Computed values

vdW-DF-cx gives WZrSeTe3 (#156) (remark: doubtful: it includes the strain energy of another functional's geometry) an energy of formation of -0.5 eV per atom.